compound & method & remark & diffusion barrier of the Co_RhV_Rh pair [eV] \\
\hline
Co diffusion in the Rh bulk & PBEsol & the same calculation in r2SCAN missed its lab check & 1.74 \\